Computed values

Crystal  Space group  Theory  Average electron effective mass [mₑ]
LuAg$_{2}$GaS$_{4}$  I-4  PBEsol  0.26